First-principles data

## GaAlAs2 (P-4m2), +3.6% shear strain between [100] and [001]
DFT-LDA results
calculated band gap: 0.97 eV

## Pt7Ag4 (C2/m)
r2SCAN meta-GGA results
calculated band gap: 0.00 eV

## AlAu8Zn2 (C2/m, monoclinic)
HSE06 hybrid DFT results
calculated band gap: 0.00 eV

## As2CsMg3PZn (Pmm2, orthorhombic), -1.5% biaxial strain in the (010) plane
HSE06 hybrid DFT results
calculated band gap: 1.58 eV

## Mo2S2Se4Sn (P3m1, trigonal)
r²SCAN0 results
calculated band gap: 1.06 eV

## Br6CdPb2 (P-31m, trigonal)
HSE06 hybrid DFT results
calculated band gap: 3.62 eV

## As4La5Sb (I4/mmm, tetragonal)
HSE06 hybrid DFT results
calculated band gap: 0.00 eV

## F6Rb2Re (P-3m1, trigonal), on the lattice of K2ReF6
HSE06 hybrid DFT results
calculated band gap: 4.08 eV